DFT results

Compound & Functional & Remark & Formation energy (against W(s), HCl(g), H2O(g) and H2(g)) [eV] \\
\hline
WHOCl3 adsorbed on W(110) & optB88-vdW//rev-vdW-DF2 & the same calculation in rev-vdW-DF2 missed its lab check; some starts fell apart, so it may be short-lived & -5.54 \\